[r2SCAN meta-GGA] monoclinic Cu2B2S3Se (space group C2), +2% biaxial strain in the (001) plane, other dimensions held: lowest optical phonon at the zone centre (negative if imaginary) = 89.93 cm⁻¹, mean electronic relative permittivity = 8.009, long-wavelength refractive index (mean over directions) = 2.830
[r2SCAN meta-GGA] Hf3CN2 (space group Immm): lowest optical phonon at the zone centre (negative if imaginary) = 132.9 cm⁻¹
[r2SCAN meta-GGA] Zr2Ga (space group I4/mcm): lowest optical phonon at the zone centre (negative if imaginary) = 85.91 cm⁻¹
[GGA-PBEsol] trigonal RbScGeCl6 (space group P312), -2.25% biaxial strain in the (10-10) plane: lowest optical phonon at the zone centre (negative if imaginary) = 20.39 cm⁻¹
[r2SCAN meta-GGA] orthorhombic PbO2 (space group Pnnm), at 1.5 GPa: lowest optical phonon at the zone centre (negative if imaginary) = 35.62 cm⁻¹
[PET-OMat-S (machine-learned potential)] monoclinic Sr3Al2As3P (space group C2), +1.2% uniaxial strain along [100]: lowest optical phonon at the zone centre (negative if imaginary) = 55.46 cm⁻¹
[PBEsol+SOC] tetragonal ZrPd (space group P4/nmm): lowest optical phonon at the zone centre (negative if imaginary) = 111.0 cm⁻¹
[r2SCAN meta-GGA] YScAg4 (space group C2/m), +1.5% biaxial strain in the (010) plane: lowest optical phonon at the zone centre (negative if imaginary) = 74.37 cm⁻¹
[GGA-PBEsol] triclinic In2AlGaS4 (space group P1): lowest optical phonon at the zone centre (negative if imaginary) = 12.72 cm⁻¹
[GGA-PBEsol] tetragonal Ag2ZnSe4 (space group I4_1/a): lowest optical phonon at the zone centre (negative if imaginary) = -32.02 cm⁻¹
[PET-OMat-S (machine-learned potential)] triclinic In5SnSb3Te (space group P1), -3.6% uniaxial strain along [010]: lowest optical phonon at the zone centre (negative if imaginary) = 42.08 cm⁻¹
[PET-OMAD-S (machine-learned potential)] tetragonal CaRuGa2 (space group P4/mmm): lowest optical phonon at the zone centre (negative if imaginary) = 145.5 cm⁻¹
[SevenNet-0+D3(BJ) (machine-learned potential)] trigonal HfPtS4 (space group P-3m1), +2% biaxial strain in the (0001) plane: lowest optical phonon at the zone centre (negative if imaginary) = 32.33 cm⁻¹
[PET-MAD-S 1.6 (machine-learned potential)] Zr2ZnGa5 (space group Cmmm): lowest optical phonon at the zone centre (negative if imaginary) = -76.39 cm⁻¹
[DFT-LDA] tetragonal HfZrN2O (space group I4mm): lowest optical phonon at the zone centre (negative if imaginary) = 162.2 cm⁻¹
[HSE06 hybrid DFT] YAg2Zn2 (space group I4/mmm), +2.4% biaxial strain in the (110) plane, other dimensions held: lowest optical phonon at the zone centre (negative if imaginary) = 78.39 cm⁻¹
[r²SCAN+D3(BJ)] rhombohedral Sb2Te3, +2.4% shear strain between [11-20] and [0001]: lowest optical phonon at the zone centre (negative if imaginary) = 46.31 cm⁻¹
[r2SCAN meta-GGA] tetragonal Sr2CuInO3Se (space group P4/nmm): lowest optical phonon at the zone centre (negative if imaginary) = -49.91 cm⁻¹
[HSE06 hybrid DFT] rhombohedral NiGeO3 (space group R-3): lowest optical phonon at the zone centre (negative if imaginary) = 178.9 cm⁻¹
[r2SCAN meta-GGA] hexagonal SrHgSn (space group P6_3mc): lowest optical phonon at the zone centre (negative if imaginary) = 45.57 cm⁻¹
[r2SCAN meta-GGA] Sn3Ge2Si (space group I-4m2): lowest optical phonon at the zone centre (negative if imaginary) = 56.87 cm⁻¹
[r2SCAN meta-GGA] orthorhombic ScAgGaSn (space group Pmmm): lowest optical phonon at the zone centre (negative if imaginary) = 64.28 cm⁻¹, electron-phonon coupling constant λ = 0.396, electrons' mean free path at 300 K = 9.991 nm
[r2SCAN meta-GGA] orthorhombic TaW3Mo4 (space group Pmmm): lowest optical phonon at the zone centre (negative if imaginary) = 99.87 cm⁻¹
[r2SCAN meta-GGA] rhombohedral CsN3 (space group R-3m): lowest optical phonon at the zone centre (negative if imaginary) = 101.0 cm⁻¹
[rVV10] monoclinic MgOBr (space group C2/m): lowest optical phonon at the zone centre (negative if imaginary) = -222.0 cm⁻¹
[MACE-MPA-0 (machine-learned potential)] HfZnNiAl (space group P63mc): lowest optical phonon at the zone centre (negative if imaginary) = 85.56 cm⁻¹
[PET-OMat-S (machine-learned potential)] orthorhombic Ca2CuO3 (space group Immm): lowest optical phonon at the zone centre (negative if imaginary) = 150.4 cm⁻¹
[GGA-PBEsol] brownmillerite Sr2In2O5, -1.6% uniaxial strain along [100]: lowest optical phonon at the zone centre (negative if imaginary) = 82.79 cm⁻¹
[DFT-LDA] tetragonal RhPdZnAl (space group P4mm), at 12 GPa: lowest optical phonon at the zone centre (negative if imaginary) = 145.6 cm⁻¹
[r2SCAN meta-GGA] SrO2 (space group Cmcm), +1% biaxial strain in the (001) plane: lowest optical phonon at the zone centre (negative if imaginary) = 97.88 cm⁻¹, mean electronic relative permittivity = 2.641, long-wavelength refractive index (mean over directions) = 1.625
[PET-OMat-S (machine-learned potential)] W2Cu3Zn (space group P4/mmm): lowest optical phonon at the zone centre (negative if imaginary) = 74.35 cm⁻¹
[GGA-PBEsol] orthorhombic YLuInF7 (space group Amm2), on the lattice of LuScInF7: lowest optical phonon at the zone centre (negative if imaginary) = -84.19 cm⁻¹, mean electronic relative permittivity = 2.798, long-wavelength refractive index (mean over directions) = 1.673